r²SCAN gives a (10-10)-oriented ordered Sc$_{1.5}$Ga$_{0.5}$N surface [P6$_3$/mmc] a surface energy of 1.39 J/m².
r²SCAN gives the (150) surface of C49 TiSi2 [Cmcm] a surface energy of 1.75 J/m².